Calculated properties

compound	symmetry	method	formation energy per atom [eV per atom]
Ti₆InBi	P-6m2, #187	SCAN+rVV10	-0.23